Crystal  Space group  Theory  Shear modulus [GPa]  Young's modulus [GPa]
Al₄HfC₄  No. 164  DFT-r2SCAN  134.4  326
AlHg₂CuS₄  No. 121  DFT-r2SCAN  21  59
Ta₅GeB₂  No. 140  DFT-r2SCAN  168  412
Nb4CoSi  P4/mcc  DFT-PBEsol  106  270
ThAg₂Tl₂Se₄  No. 12  DFT-r2SCAN  16  42
melilite-type BeCa₂Si₂O₇  -  DFT-r2SCAN  67  168
GaNbCo₂  No. 225  DFT-r2SCAN  100  257
Ge₂Te₃  No. 162  r2SCAN+rVV10  13  35